Calculated properties

1. VCrLi4O6 (space group C2, #5): r2SCAN+U electron DOS effective mass 9.3 mₑ, Nc at 300 K 7.2e+20 cm^-3, energy offset of the next same-spin conduction band 0.03 eV, absolute energy difference between the majority- and minority-spin conduction band edges 0.11 eV, valence-band hole effective mass 7.6 mₑ, density of states effective mass of holes 6.7 mₑ
2. HoTmO4H2 (space group Pm, #6): r2SCAN meta-GGA electron DOS effective mass 0.46 mₑ, Nc at 300 K 7.8e+18 cm^-3, splitting between the lowest and second-lowest conduction bands 0.57 eV, valence-band hole effective mass 1.5 mₑ, density of states effective mass of holes 2.4 mₑ, Nv at 300 K 9.3e+19 cm^-3
3. NiZnEu2O6 (space group P21/c, #14): r2SCAN+U electron DOS effective mass 7.6 mₑ, Nc at 300 K 5.2e+20 cm^-3, energy offset of the next same-spin conduction band 0.00 eV, absolute energy difference between the majority- and minority-spin conduction band edges 0.99 eV, valence-band hole effective mass 9.4 mₑ, density of states effective mass of holes 12 mₑ
4. KSnF3 (space group P-1): r2SCAN meta-GGA electron DOS effective mass 4.8 mₑ, Nc at 300 K 2.6e+20 cm^-3, splitting between the lowest and second-lowest conduction bands 0.08 eV, valence-band hole effective mass 3.6 mₑ, density of states effective mass of holes 3.3 mₑ, Nv at 300 K 1.5e+20 cm^-3
5. VSrTeO6 (space group P312, #149): r2SCAN meta-GGA electron DOS effective mass 16 mₑ, Nc at 300 K 1.6e+21 cm^-3, energy offset of the next same-spin conduction band 0.01 eV, valence-band hole effective mass 6.6 mₑ, density of states effective mass of holes 6.5 mₑ, Nv at 300 K 4.2e+20 cm^-3
6. Zn2Ca2As3 (space group C2/m, #12): r2SCAN meta-GGA electron DOS effective mass 0.57 mₑ, Nc at 300 K 1.1e+19 cm^-3, splitting between the lowest and second-lowest conduction bands 0.33 eV, valence-band hole effective mass 0.38 mₑ, density of states effective mass of holes 0.97 mₑ, Nv at 300 K 2.4e+19 cm^-3
7. SrPtO3 (space group Cmcm): r2SCAN meta-GGA electron DOS effective mass 4.9 mₑ, Nc at 300 K 2.7e+20 cm^-3, splitting between the lowest and second-lowest conduction bands 0.00 eV, valence-band hole effective mass 2.4 mₑ, density of states effective mass of holes 6.6 mₑ, Nv at 300 K 4.3e+20 cm^-3
8. CsPb2CeCl8 (space group P2/m): r2SCAN+U electron DOS effective mass 11 mₑ, Nc at 300 K 8.6e+20 cm^-3, energy offset of the next same-spin conduction band 0.00 eV, absolute energy difference between the majority- and minority-spin conduction band edges 0.35 eV, density of states effective mass of holes 20 mₑ, Nv at 300 K 2.2e+21 cm^-3